Simulation summary

When tetragonal Ru2NbSi (space group P4/mmm) is calculated with r2SCAN meta-GGA, the real part ε_1 of the complex permittivity for 633 nm light is 11 and the ε_2 at 633 nm is 24. We ran r2SCAN meta-GGA on Ag2RhF8 (space group C2/m) and found that its E_above_hull is 43 meV/atom, its cohesive energy is 3.13 eV/atom and its theoretical density is 5.16 g/cm3. We ran r2SCAN meta-GGA on orthorhombic Sc2RhIrIn4 (space group Amm2) and found that its ε_2 at 3 eV excluding the intraband (Drude) term is 16 and its ε_2 at 5 eV excluding the intraband (Drude) term is 7.6. When Ta6W5Ru (space group Immm) is calculated with r2SCAN meta-GGA, the ΔH_f is -0.19 eV/atom. When tetragonal CaSn2Sb (space group P4/mmm) is calculated with r²SCAN+rVV10, the R at λ = 450 nm is 74 %, the R at λ = 550 nm is 78 %, the R at λ = 633 nm is 80 % and the R at λ = 650 nm is 80 %. We ran r2SCAN meta-GGA on orthorhombic SrPtAs2 (space group Cmcm) and found that its C11 is 123 GPa, its C12 is 56.8 GPa, its C13 is 58.0 GPa, its C22 is 149 GPa, its C23 is 59.8 GPa and its C33 is 146 GPa. We ran r2SCAN meta-GGA on monoclinic KSr(NH2)3 (space group P2_1/c) and found that its electric field gradient V_zz at K is -1.50 ×10²¹ V/m², its η_Q(K) is 0.27, its K quadrupolar coupling magnitude is 2.18 MHz, its max. NQR freq. (K) is 1.10 MHz, its electric field gradient V_zz at Sr is -6.20 ×10²¹ V/m² and its η_Q(Sr) is 0.72. When the 99Ru Mössbauer spectrum of BaRu2C2 (space group Fddd) is calculated with r2SCAN meta-GGA, the Ru IS vs. Ru metal is -0.20 mm/s, the Ru quadrupole coupling constant is 0.50 mm/s, the electric field gradient V_zz at Ru is 6.41 ×10²¹ V/m² and the η_Q(Ru) is 0.67.